When Mn2NbO6 (space group C2/m, monoclinic) is calculated with rVV10, the mean distance between the oxygen site and the 3 closest atoms is 1.983 angstrom. When Cu2O3SeV (space group Cm, monoclinic) is calculated with r2SCAN+D3(BJ), the mean distance between the oxygen site and the 3 closest atoms is 1.924 angstrom.